First-principles data

HSE06 run on orthorhombic Al3 Pb1 Ta2 [Fmmm, no. 69] finished: bulk modulus B_0 = 104 GPa
PET-OMAD-S (machine-learned potential) run on rhombohedral Ge5 S1 Se3 Te1 [R3m, no. 160] finished: bulk modulus B_0 = 44 GPa
PET-OMat-S (machine-learned potential) run on Al8In [I4/mmm] finished: bulk modulus B_0 = 64 GPa
MACE-MPA-0 (machine-learned potential) run on tetragonal Rh2 Sc3 Zn1 [P4/mmm, no. 123] finished: bulk modulus B_0 = 97 GPa
PET-OMat-S (machine-learned potential) run on NaScTe2 [R-3m] finished: bulk modulus B_0 = 32 GPa
PBEsol run on tetragonal La1 Pd1 Rh1 Ti2 [I4mm, no. 107] finished: bulk modulus B_0 = 117 GPa
PBEsol run on cubic F6 Sn1 Sr1 [Fm-3m, no. 225] finished: bulk modulus B_0 = 51 GPa
PBEsol run on TiRh5 [Cmmm] finished: bulk modulus B_0 = 269 GPa
HSE06 run on cubic Ba1 In1 Pt4 [F-43m, no. 216] finished: bulk modulus B_0 = 136 GPa
PET-OMAD-S (machine-learned potential) run on cubic Ag1 Cu4 Nb1 [F-43m, no. 216] finished: bulk modulus B_0 = 157 GPa
MACE-MPA-0 (machine-learned potential) run on tetragonal Sn1 Zr2 [I4/mmm, no. 139] finished: bulk modulus B_0 = 114 GPa
PET-OMat-S (machine-learned potential) run on trigonal Al2 Ge2 O8 Sr1 [P-3, no. 147] finished: bulk modulus B_0 = 81 GPa
HSE06 run on orthorhombic Ba1 Ir1 Rh1 [Imma, no. 74] finished: bulk modulus B_0 = 124 GPa
PBEsol run on YHfP2 [R-3m] finished: bulk modulus B_0 = 121 GPa
SevenNet-0 (machine-learned potential) run on CoNiCuAl3 [P3m1] finished: bulk modulus B_0 = 152 GPa
PBEsol run on BaPdO3 [C2/m] finished: bulk modulus B_0 = 83 GPa